At the r2SCAN+rVV10 level, atomic N adsorbed on hydroxylated β-Ga2O3(010), with 5.8 terminal OH and 5.8 bridging OH per nm² (coverage 0.73 per nm²) (remark: at best metastable, as a reacted form is lower in r2SCAN+rVV10; a bond of the surface opens) shows a shortest bond from adsorbate N to surface Ga of 1.91 angstrom and a shortest bond from adsorbate N to surface O of 1.35 angstrom.
According to r2SCAN+rVV10, NH₃ adsorbed at the bare (110) facet of In₀.₅Ga₀.₅As (coverage 0.69 per nm², intact) (remark: the alloy is an ordered stand-in) has a shortest bond from adsorbate N to surface Ga of 2.10 angstrom and a largest N-H bond length change, adsorbed minus free molecule of 0.010 angstrom.